## Cl-adsorbed Ge(100) (θ = 12.5 Cl/nm², clean starting surface: p(2×2), buckled dimers), reaction HCl(g) → Cl(surface) + 1/2 H2(g), 1.28 nm^2 surface supercell
HSE06//r2SCAN+rVV10 results
remark: r2SCAN+rVV10 missed its lab check on metals; a rebuilt layer, which a real surface needn't reach
mean differential reaction energy over the range from zero to this coverage: -0.60 eV

## hydroxyl-terminated monoclinic-phase HfO2(001) carrying 7.6 bridging OH groups per nm², after 3.8 OH groups per nm² were each replaced by one F, reaction OH(surface) + 1/2 F2(g) → F(surface) + 1/2 O2(g) + 1/2 H2(g), 1.05 nm^2 surface supercell
rev-vdW-DF2//r2SCAN+rVV10 results
remark: not checked against measurements
mean differential reaction energy over the range from zero to this coverage: -0.70 eV

## initially bare Cu(100), after adsorbing 3.9 O per nm², reaction O(g) → O(surface), 1.01 nm² cell
RPBE//r2SCAN+rVV10 results
remark: r2SCAN+rVV10 missed its lab check
mean differential reaction energy over the range from zero to this coverage: -4.48 eV

## initially bare Si0.5Ge0.5(100), with buckled dimers (p(2×2)), after adsorbing 16.3 F per nm², reaction 1/2 F2(g) → F(surface), 1.23 nm^2 surface supercell
RPBE//r2SCAN+rVV10 results
remark: r2SCAN+rVV10 missed its lab check on metals; a rebuilt layer, which a real surface needn't reach; one random arrangement of the alloy
mean differential reaction energy over the range from zero to this coverage: -3.89 eV
mean energy of reaction for raising the coverage from 13.1 per nm² to this value: -3.78 eV